## NbW2Ir3 (P4/mmm, tetragonal)
r2SCAN results
DOS at E_F: 0.53 per eV per atom